densified a-SiO₂, one H2 molecule, at one cell's lowest site, centred 2.99 Å from the nearest atom of the undisturbed glass, closest contact H to O 2.69 Å / PBE0-D3(BJ) on r²SCAN+rVV10 geometries (remark: not checked against measurements; the glass is a bond-switching model) / solution energy E_sol (gas-phase reference, negative = bound) -0.16 eV
single Al adatom on clean tetragonal W₂N(001) (β-Mo₂N structure) / transition-state theory on RPBE with rev-vdW-DF2's prefactor (remark: the same calculation in r2SCAN+rVV10 missed its lab check on barriers; the surface is metastable, as it has a lower form) / hopping rate per path in the easiest direction at 25 °C 0.00081 s⁻¹ / hopping rate per path in the easiest direction at 100 °C 1.3 s⁻¹ / hopping rate per path in the easiest direction at 250 °C 5700 s⁻¹ / hopping rate per path in the easiest direction at 400 °C 600000 s⁻¹
bare TiSi₂ (C54) (001), reaction Hf(NMe2)4 → Hf(NMe2)3* + NMe2* (Hf(NMe2)4 = tetrakis(dimethylamido)hafnium) at a full inhibitor layer of (dimethylamino)trimethylsilane (bound by SiMe3(NMe2) → SiC3H9* + C2H6N*; 1.3 per nm²), less one molecule per cell,, 1.57 nm² cell / rev-vdW-DF2//r²SCAN+rVV10 (remark: not checked against measurements; the slab has a lower form) / TS energy relative to separated reactants -2.48 eV / reaction barrier from the adsorbed state 0.19 eV / inhibitor-induced shift in transition-state energy (inhibited minus uninhibited surface, each at its best site) 0.13 eV / reaction energy before product desorption, relative to the separated reactants -2.79 eV
Al₃Os₂ (I4/mmm, #139), 0.2 at.% excess Os / PBEsol + dilute-defect thermodynamics (remark: the same calculation in r2SCAN missed its lab check on diffusion in compounds; a lower path may exist; uses lower magnetic states in which it wasn't relaxed) / apparent c-axis diffusion activation energy at 300 °C, Al antisite–vacancy complex mechanism, formation plus migration 7.91 eV / apparent c-axis diffusion activation energy at 300 °C, Os antisite–vacancy complex mechanism, formation plus migration 4.09 eV / Q_eff for c-axis diffusion via divacancies at 300 °C, E_f + Em 7.44 eV / Ea,eff for Al_i-mediated diffusion along [001] at 300 °C (formation + migration) 7.62 eV / Ea,eff for Os_i-mediated diffusion along [001] at 300 °C (formation + migration) 6.61 eV
tricarbonyl(1,3-cyclohexadiene)ruthenium adsorbed on bare TiN(100), coverage 0.86 per nm², intact / r²SCAN+rVV10 (remark: this method missed its lab check) / adsorption energy E_ads (negative = exothermic) -1.61 eV
Mo monomer on W(110) with a quarter of the first-layer atoms replaced by Ru / r²SCAN+rVV10 (remark: the added element's arrangement is assumed) / dTS(ad–W), shortest, lowest-barrier hop 2.33 Å / elevation above the unadsorbed surface's outermost atom at the activated state of the easiest hop 1.85 Å / net atomic charge from Bader analysis at the saddle of the easiest hop 0.01 e / absolute value of the Hirshfeld-projected spin moment on the adatom, easiest-hop TS 0.00 μ_B
Al₇InN₈ (Cm, #8), Al-site Au, an ordered alloy, on the 4b site with 4 N neighbours at a mean 1.90 Å, with the pure elements as reservoirs / r²SCAN with HSE06 band edges (remark: not checked against measurements) / formation energy for EF in the middle of the band gap 7.80 eV / equilibrium charge state for a mid-gap Fermi level -1 e
(0001) surface of 4H-SiC with every top-layer Si atom terminated by a single OH, F atom (bonded to B) of intact adsorbed BF3, coverage 1.02 per nm² / r²SCAN ΔSCF on r²SCAN+rVV10 geometries (remark: not checked against measurements; an idealized termination) / F 1s core-level shift (CLS) from the line of F bound to B in gas-phase BF₃ -3.81 eV / F 1s binding-energy shift excluding final-state relaxation, relative to F bound to B in gaseous BF₃ -2.19 eV / final-state effect on the F 1s core-electron binding energy shift from F bonded to B in gaseous BF₃ -1.62 eV
transition state of the gas-phase abstraction Hf(N(CH3)2)4 + H → Hf(CH3NCH2)(N(CH3)2)3 + H2, doublet path / ωB97X-D3(BJ) / magnitude of the imaginary wavenumber 1090 cm-1 / Hirshfeld group charge Q of the atoms originating from the first reactant 0.07 e / α minus β electron population on the first reactant's atoms 0.48
reaction PtCl2(CO)2(g) + 2/3 Si3H8(g) → PtSi(s) + SiCl2(g) + 2 CO(g) + 8/3 H2(g) / rev-vdW-DF2 (remark: this method missed its lab check, putting depositions too far uphill) / ΔEel for the reaction -0.68 eV / Gibbs free energy of reaction at 200 °C and 1 bar partial pressure of each gas -3.25 eV / Gibbs free energy of reaction at 300 °C and 1 bar partial pressure of each gas -3.74 eV / Gibbs free energy of reaction at 400 °C and 1 bar partial pressure of each gas -4.22 eV
SiO₂-capped Si₀.₅Ge₀.₅(001) pseudomorphically strained to silicon, Si atom (bonded to 1 H at 1.48 Å, 2 Si at 2.37 to 2.40 Å and 1 Ge at 2.39 Å; 0.8 Å into the Si0.5Ge0.5 from the interface) in a stack / PBEsol ΔSCF on HSE06 geometries (remark: atoms' shifts narrowly missed their lab check; one small model of the interface; the alloy is an ordered stand-in; the frozen core made Si's shifts 12% too large in test molecules) / Si 2p core-level shift with respect to the mean binding energy in the Si₀.₅Ge₀.₅ interior 0.05 eV / Si 2p core-level shift in the initial-state approximation, referenced to the mean line inside the Si₀.₅Ge₀.₅ -0.14 eV / Si 2p binding-energy shift due to final-state effects (reference: average line inside the Si₀.₅Ge₀.₅) 0.19 eV
amorphous 4:1:1 indium-gallium-zinc oxide, Zn atom (with a share of the trapped electrons; neighbours O at 1.88 and 1.94 Å; nearest metal In at 2.60 Å; 4.47 Å from the defect) at interstitial H (charge -1; as a hydroxyl; nearest metals Zn at 2.5 Å, In at 2.8 Å, In at 2.8 Å, Ga at 3.0 Å and Ga at 3.1 Å) / r²SCAN ΔSCF (remark: not checked against measurements; a learned potential made the glass; it may ionize in a larger cell; metals trap two of the electrons, and in HSE06 such forms are almost never as stable as charge +1; without the cell's charged background, about 0.2 eV higher per unit of positive charge) / EB(Zn 2p) − ⟨EB(Zn 2p, defect-free film)⟩ -0.05 eV
gaseous [ZnH(OiPr)]2 / PBE0-D3(BJ) / Zn-H internuclear separation (center-ligand) 1.518 Å / shortest Zn-O distance, centre to ligand 1.933 Å / r_max(Zn–O), central atom to ligand 1.941 Å / intrinsic atomic orbital charge on the central Zn 1.25 e / net Bader charge on the Zn center 1.01 e / intramolecular distance between the two central atoms 2.953 Å
Al₂O₃ in the amorphous state, one H2O molecule / transition-state theory on r²SCAN+rVV10 (remark: not checked against measurements; a learned potential made the glass; for the intact gas, which may also react with the glass; may be too low, as a cell with no path isn't counted; uncertain by an order of magnitude or more; a real film may be far more permeable; in some cells the gas reacts beyond the saddle, or a lower path may be missing) / log10 of the permeability in mol/(m s Pa) (dilute gas, 200 °C, median from one cell) -38.6 / log10 of the permeability in mol/(m s Pa) (dilute gas, 400 °C, median from one cell) -32.0
the gas-phase dissociative ionization e⁻ + SiMe2(OH)2 → SiMe(OH)2⁺ + CH3 + 2 e⁻ / ωB97M-V//ωB97X-D3(BJ) (remark: not checked against measurements) / thermochemical threshold at 0 K 10.31 eV
CoSi₂ (Fm-3m, #225), Co-site Ge / LAK + defect scattering theory (remark: not checked against measurements) / residual resistivity increase per at.% of defects, dilute limit 5.95 μΩ cm per at.%
t-phase (P42/nmc) Hf₀.₅Zr₀.₅O₂ with Al and Ti dopants on 12.5% and 6.25% of the cation sites and compensating vacancies on 3.12% of the O sublattice, stress-free, one quasi-random Hf13Zr13Al4Ti2O62 cell / r²SCAN+rVV10 (remark: this method missed its lab check; a more distorted form of the stress-free polar phase is lower) / energy relative to the polar orthorhombic Pca2_1 phase -42.8 meV per formula unit
low-density a-InGaZnO₄ (ρ = 5.24 g/cm³), Zn atom (bonded to 4 O; 3.72 Å from the defect) at interstitial H (charge -1; as a hydroxyl; nearest metals Zn at 2.4 Å, Ga at 2.6 Å, In at 2.6 Å, In at 2.7 Å and Ga at 2.9 Å) / HSE06 on r²SCAN geometries (remark: such values missed their lab check; a learned potential made the glass; metals trap two of the electrons, and in HSE06 such forms are almost never as stable as charge +1) / ⁶⁷Zn C_Q 25.9 MHz
amorphous In-Zn mixed oxide with a molar In-to-Zn ratio of 1:1, Zn atom (bonded to 4 O at 1.92 to 1.98 Å), defect-free, quenched sample 2 / r2SCAN (remark: such values missed their lab check; a learned potential made the glass) / ⁶⁷Zn C_Q 18.4 MHz / EFG asymmetry parameter η 0.71
reaction Mo(N(CH3)2)(NH2)* + H* → Mo(NH2)* + HN(CH3)2* on Mo/N-terminated β-Mo2N(001) / optB88-vdW//rev-vdW-DF2 (remark: this method puts whole depositions too far uphill) / ΔE of reaction with adsorbates at infinite separation 1.05 eV
amorphous In-Ga-Zn oxide (In:Ga:Zn = 4:2:3), O atom (bonded to 2 In and 1 Ga; 3.00 Å from the defect) at interstitial H (charge +1; as a hydroxyl; nearest metals Zn at 2.5 Å, In at 2.6 Å, In at 2.9 Å, In at 3.1 Å and Ga at 3.2 Å) / r2SCAN (remark: not checked against measurements; a learned potential made the glass; without the cell's charged background, about 0.2 eV higher per unit of positive charge; with the core hole its sign may differ) / initial-state O 1s core-level shift (CLS) from the mean O binding energy in the defect-free film 0.14 eV / initial-state oxygen 1s core-electron binding energy minus that of the same atom without the defect 0.08 eV
a-Al₂O₃/a-InGaZnO₄ stack, Ga atom (bonded to 1 N at 1.89 Å and 4 O at 1.91 to 2.15 Å; bonded to the added N; 1.0 Å into the amorphous InGaZnO4 from the interface) at an O vacancy with added N (charge -1; 0.1 Å into the amorphous InGaZnO4 from the interface) in a stack / r²SCAN ΔSCF on HSE06 geometries (remark: atoms' shifts narrowly missed their lab check; one small model of the interface; includes a wider rearrangement of the stack) / defect-induced shift in the Ga 2p binding energy of the same atom -0.60 eV
reaction Ru(EtCp)* → Ru(cyclo[C(CH2CH2)CHCHCHCH])* + H* on Ru(10-11) / RPBE//rev-vdW-DF2 (remark: this method puts whole depositions too far uphill) / ΔE of reaction with adsorbates at infinite separation 0.11 eV
Be-doped polar orthorhombic ZrO₂ (Pca2₁) with Be on 3.12% of cation sites and charge-compensating vacancies on 1.56% of O sites, (111) film at +2% biaxial strain, one quasi-random Zr31BeO63 cell, single domain, axis 1 the long one and 3 along the polarization as counted from fluorite / r²SCAN+rVV10 (remark: not checked against measurements) / elastic stiffness constant C11 276 GPa / elastic stiffness constant C22 352 GPa / elastic stiffness constant C33 353 GPa / elastic stiffness constant C23 107 GPa / elastic stiffness constant C13 78 GPa / elastic stiffness constant C12 98 GPa
two-atom system of uncharged Ar and Sc in free space, lowest electronic state found, classical scattering by the repulsive part of the potential, by centre-of-mass energy / scalar-relativistic Hartree-Fock (remark: not checked against measurements) / momentum-transfer cross section at 100 eV 3.73 Å² / momentum-transfer cross section at 300 eV 2.04 Å² / momentum-transfer cross section at 1000 eV 0.945 Å² / momentum-transfer cross section at 3000 eV 0.414 Å²
O-covered Ir(111) (0.25 ML, fcc sites, 2×2), surface Ir atom (bonded to H and 9 Ir, and to Si of the adsorbate; 1.1 Å below the adsorbate-free surface's top heavy atom; one of 2 alike) beside reacted SiH3(NiPr2) (split into C6H14NSi (on Ir and O), 2 × H (on Ir) and OH (with O from the slab, with no bond to the surface)), coverage 0.98 per nm² / PBEsol ΔSCF on r²SCAN+rVV10 geometries (remark: its lab check passed, but had no case like this; other products may be lower) / Ir 4f7/2 core-level binding energy relative to EF (calibrated against one experimental peak) 60.60 eV / Ir 4f7/2 CLS relative to the substrate component -0.21 eV
tetragonal GeO₂, O-site N, charge +2, spin 1/2, about C1 symmetry, nucleus: O with 3 Ge at 1.89 to 1.92 Å, 2.34 Å from the atom with the most spin / r²SCAN on HSE06 geometries (remark: this charge is never the stable one; in a test radical the isotropic part was over 25% off the all-electron value) / isotropic ¹⁷O HFCC -15.9 MHz / ¹⁷O dipolar hyperfine coupling T (A∥ = a_iso + 2T) -16.6 MHz
gaseous Co(MeCp), name: (methylcyclopentadienyl)cobalt / ωB97M-V//ωB97X-D3(BJ) / vertical ionization energy 6.56 eV / ionization energy (adiabatic) 6.55 eV
H₃PO₄-mediated Si–Ge bond hydrolysis in SiH₂(GeH₃)–GeH₃ (SiGe cluster model) in water, 3 further explicit waters, etchant at 1 mol/L, direct path with no adduct / ωB97M-V/C-PCM//B3LYP-D4 (remark: this method missed its lab check; ωB97M-V's barriers for Ge and SiGe are far above those from measured etch rates) / Gibbs free energy of activation ΔG‡ at 25 °C for the greatest climb from the reactants or any previously reached minimum 137.5 kJ mol⁻¹ / log10 of the Eyring rate constant per bond (s⁻¹) at 25 °C and 1 M etchant -11.3
AlCl₃ on GaN(10-10) where each outermost Ga holds one OH and each outermost N holds one H, coverage 1.01 per nm², intact / rev-vdW-DF2//r²SCAN+rVV10 (remark: not checked against measurements; at best metastable, as a reacted form is lower in r2SCAN+rVV10) / adsorption energy referenced to half a gas-phase Al₂Cl₆ molecule -1.51 eV
β-ZrF₄ (-111) surface, reaction Zr* + F* + Si(CH3)3(OCH3)(g) → Zr(OCH3)* + SiF(CH3)3(g) at a top Zr atom (originally bonded to 6 F), 1.80 nm² cell / r²SCAN+rVV10 (remark: not checked against measurements) / reaction energy of the ligand's uptake -0.45 eV
β-Si3N4(0001) with 6.0 NH2 and 6.0 NH per nm², etch step (*N)2HfF2 + HF(g) + H2O(g) → (*N)HfF3 + *NH + H2O(g) (HF breaking the Hf-N back bond, with H2O as the proton's relay; once the site has reacted with 1 HF; Hf in place of the reacting Si atom; the site also has a dative bond to *NH; the site also has a dative bond to *NH2), 1.50 nm² cell / HSE06-D3(BJ)//r²SCAN+rVV10 / computed gap between the highest occupied and lowest unoccupied levels of the thin slab before reaction, including surface states 4.52 eV / vacuum-referenced highest occupied eigenvalue of the slab prior to the step -5.33 eV / E_LUMO (slab, before reaction, vs. vacuum) -0.81 eV